Formula  Space group  Theory  ΔHf [eV atom⁻¹]
orthorhombic Na2InGaTe4  Amm2  HSE06 hybrid DFT  -0.7